Computed values

When a surface Al atom (bonded to 3 O, and to Cl of the adsorbate; 0.4 Å above the adsorbate-free surface's top heavy atom; one of 2 alike) beside the adsorbed product of the step HfCl4 → HfCl3* + Cl* on clean α-Al2O3(0001) (coverage 0.73 per nm²) is calculated with PBEsol ΔSCF on r²SCAN+rVV10 geometries (remark: its lab check passed, but had no case like this; the product may have lower forms), the Al 2p3/2 core-level shift with respect to the substrate line is 0.11 eV.